Computed values

- orthorhombic SbO₅As (P2₁2₁2₁, #19), electrons: HSE06 + spin-orbit coupling Seebeck coefficient α for a doping density of 1e+18/cm³ at 300 K -379 μV/K, Seebeck coefficient α for a doping density of 1e+19/cm³ at 300 K -191 μV/K, Seebeck coefficient α for a doping density of 1e+20/cm³ at 300 K -57 μV/K
- orthorhombic GaY₃O₆ (Cmc2₁, #36), electrons: HSE06 + spin-orbit coupling Seebeck coefficient α for a doping density of 1e+18/cm³ at 300 K -395 μV/K, Seebeck coefficient α for a doping density of 1e+19/cm³ at 300 K -205 μV/K, Seebeck coefficient α for a doping density of 1e+20/cm³ at 300 K -65 μV/K
- triclinic Hg₂P₂O₇·2H₂O (P1̄, #2), holes: r2SCAN + spin-orbit coupling (remark: The holes are so heavy that they may hop rather than move in bands, which the calculation assumes) Seebeck coefficient α for a doping density of 1e+18/cm³ at 300 K 746 μV/K, Seebeck coefficient α for a doping density of 1e+19/cm³ at 300 K 548 μV/K, Seebeck coefficient α for a doping density of 1e+20/cm³ at 300 K 348 μV/K, Seebeck coefficient α for a doping density of 1e+21/cm³ at 300 K 140 μV/K
- Hf7ZrO16 (P-1), holes: r2SCAN + spin-orbit coupling Seebeck coefficient α for a doping density of 1e+18/cm³ at 300 K 678 μV/K, Seebeck coefficient α for a doping density of 1e+19/cm³ at 300 K 480 μV/K, Seebeck coefficient α for a doping density of 1e+20/cm³ at 300 K 285 μV/K, Seebeck coefficient α for a doping density of 1e+21/cm³ at 300 K 98 μV/K
- tetragonal ZrGeO₄ (I4₁/amd, #141), electrons: r2SCAN + spin-orbit coupling Seebeck coefficient α for a doping density of 1e+18/cm³ at 300 K -452 μV/K, Seebeck coefficient α for a doping density of 1e+19/cm³ at 300 K -259 μV/K, Seebeck coefficient α for a doping density of 1e+20/cm³ at 300 K -102 μV/K, Seebeck coefficient α for a doping density of 1e+21/cm³ at 300 K -70 μV/K
- CuSbAs2 (I-42d), holes: r2SCAN + spin-orbit coupling (remark: The undoped crystal's own electrons and holes change the coefficient by 10 μV/K or more up to 10²⁰ per cm³ at 300 K, up to 10²⁰ at 600 K and up to 10²¹ at 900 K, and the second set's often at heavier doping and lower temperature too. Those values hang on the overlap, and on giving electrons and holes the same relaxation time. r2SCAN can close a real gap. HSE06 gives these bands no gap) Seebeck coefficient α for a doping density of 1e+18/cm³ at 300 K 2 μV/K, Seebeck coefficient α for a doping density of 1e+19/cm³ at 300 K 4 μV/K, Seebeck coefficient α for a doping density of 1e+20/cm³ at 300 K 15 μV/K, Seebeck coefficient α for a doping density of 1e+21/cm³ at 300 K 29 μV/K
- K2PdSe2 (Immm), electrons: HSE06 + spin-orbit coupling Seebeck coefficient α for a doping density of 1e+18/cm³ at 300 K -602 μV/K, Seebeck coefficient α for a doping density of 1e+19/cm³ at 300 K -404 μV/K, Seebeck coefficient α for a doping density of 1e+20/cm³ at 300 K -210 μV/K, Seebeck coefficient α for a doping density of 1e+21/cm³ at 300 K -47 μV/K
- half-Heusler LuNiSb (F-43m), electrons: r2SCAN + spin-orbit coupling (remark: The undoped crystal's own electrons and holes change the coefficient by 10 μV/K or more up to 10¹⁸ per cm³ at 300 K, up to 10¹⁹ at 600 K and up to 10²⁰ at 900 K, and the second set's often at heavier doping and lower temperature too. Those values, of which some even have their sign reversed, hang on the gap, and on giving electrons and holes the same relaxation time. HSE06 gives these bands a gap of 0.31 eV) Seebeck coefficient α for a doping density of 1e+18/cm³ at 300 K -553 μV/K, Seebeck coefficient α for a doping density of 1e+19/cm³ at 300 K -406 μV/K, Seebeck coefficient α for a doping density of 1e+20/cm³ at 300 K -212 μV/K, Seebeck coefficient α for a doping density of 1e+21/cm³ at 300 K -59 μV/K
- La3Ga4Cl (I4/mcm), holes: HSE06 + spin-orbit coupling Seebeck coefficient α for a doping density of 1e+18/cm³ at 300 K -4 μV/K, Seebeck coefficient α for a doping density of 1e+19/cm³ at 300 K -4 μV/K, Seebeck coefficient α for a doping density of 1e+20/cm³ at 300 K -4 μV/K, Seebeck coefficient α for a doping density of 1e+21/cm³ at 300 K -2 μV/K
- orthorhombic AuKSe (Cmcm, #63), electrons: r2SCAN + spin-orbit coupling Seebeck coefficient α for a doping density of 1e+18/cm³ at 300 K -463 μV/K, Seebeck coefficient α for a doping density of 1e+19/cm³ at 300 K -270 μV/K, Seebeck coefficient α for a doping density of 1e+20/cm³ at 300 K -109 μV/K, Seebeck coefficient α for a doping density of 1e+21/cm³ at 300 K -46 μV/K
- monoclinic AgO, holes: HSE06 + spin-orbit coupling Seebeck coefficient α for a doping density of 1e+18/cm³ at 300 K 690 μV/K, Seebeck coefficient α for a doping density of 1e+19/cm³ at 300 K 492 μV/K, Seebeck coefficient α for a doping density of 1e+20/cm³ at 300 K 296 μV/K, Seebeck coefficient α for a doping density of 1e+21/cm³ at 300 K 114 μV/K
- orthorhombic ZnMg₂CaF₈ (Cmmm, #65), holes: r2SCAN + spin-orbit coupling Seebeck coefficient α for a doping density of 1e+18/cm³ at 300 K 810 μV/K, Seebeck coefficient α for a doping density of 1e+19/cm³ at 300 K 611 μV/K, Seebeck coefficient α for a doping density of 1e+20/cm³ at 300 K 413 μV/K, Seebeck coefficient α for a doping density of 1e+21/cm³ at 300 K 214 μV/K
- monoclinic ZrSrGe₂O₇ (C2, #5), holes: r2SCAN + spin-orbit coupling Seebeck coefficient α for a doping density of 1e+18/cm³ at 300 K 679 μV/K, Seebeck coefficient α for a doping density of 1e+19/cm³ at 300 K 482 μV/K, Seebeck coefficient α for a doping density of 1e+20/cm³ at 300 K 288 μV/K, Seebeck coefficient α for a doping density of 1e+21/cm³ at 300 K 128 μV/K
- monoclinic Be₂ZnSe₃ (Cc, #9), electrons: HSE06 + spin-orbit coupling Seebeck coefficient α for a doping density of 1e+18/cm³ at 300 K -402 μV/K, Seebeck coefficient α for a doping density of 1e+19/cm³ at 300 K -220 μV/K, Seebeck coefficient α for a doping density of 1e+20/cm³ at 300 K -103 μV/K, Seebeck coefficient α for a doping density of 1e+21/cm³ at 300 K -27 μV/K
- triclinic RhSO₄F (P1̄, #2), electrons: HSE06 + spin-orbit coupling Seebeck coefficient α for a doping density of 1e+18/cm³ at 300 K -715 μV/K, Seebeck coefficient α for a doping density of 1e+19/cm³ at 300 K -517 μV/K, Seebeck coefficient α for a doping density of 1e+20/cm³ at 300 K -322 μV/K, Seebeck coefficient α for a doping density of 1e+21/cm³ at 300 K -143 μV/K
- Cd2Si2As3P (C2), holes: r2SCAN + spin-orbit coupling Seebeck coefficient α for a doping density of 1e+18/cm³ at 300 K 367 μV/K, Seebeck coefficient α for a doping density of 1e+19/cm³ at 300 K 196 μV/K, Seebeck coefficient α for a doping density of 1e+20/cm³ at 300 K 107 μV/K, Seebeck coefficient α for a doping density of 1e+21/cm³ at 300 K 67 μV/K